formula, symmetry, method, mean atomic volume [Å³ per atom]
trigonal Mg₂CaS₃, P-3m1, PET-MAD-S 1.6 (machine-learned potential), 19.4